{"compound": "NiPdPuO6", "space_group": "#163", "method": "r²SCAN+U", "magnetic moment [μ_B/atom]": 0.4}
{"compound": "Sc3Ti2Zn3", "space_group": "#71", "method": "DFT (r2SCAN)", "formation energy per atom [eV/atom]": -0.2}